Simulation summary

[LAK on r2SCAN geometries] amorphous form of InGaZnO4, O atom (neighbours Ga at 2.01 Å (which has 5 O), Ga at 2.02 Å (6 O), In at 2.15 Å (6 O), Zn at 2.18 Å (4 O); 2.83 Å from the defect) at an O vacancy holding one H (charge 0; as H on metal; the missing O was bonded to 1 In, 1 Ga and 1 Zn; nearest metals Ga at 1.9 Å, Zn at 1.9 Å, In at 2.5 Å, Ga at 2.6 Å and In at 2.9 Å) (remark: a learned potential made the glass; it may ionize in a larger cell; this form is never the stable one in HSE06): integrated s spin density within the atom's PAW sphere = 0.007 electrons, p-orbital spin population in the atom's PAW sphere = 0.054 electrons
[HSE06 on r2SCAN geometries] amorphous multicomponent oxide with In, Ga and Zn cations in a mole ratio of 1:1:2, H atom (neighbours Ga at 1.66 Å (which has 4 O), In at 2.17 Å (4 O); nearest O at 2.38 and 2.51 Å) at an O vacancy with one H 2.2 Å away (charge 0; as H on metal; the missing O was bonded to 2 Ga and 1 Zn; the metals nearest to the vacant site are Ga at 1.9 Å, Zn at 2.5 Å, Ga at 2.7 Å, Zn at 3.1 Å and Zn at 3.2 Å) (remark: a learned potential made the glass; this form is never the stable one in HSE06): integrated s spin density within the atom's PAW sphere = 0.003 electrons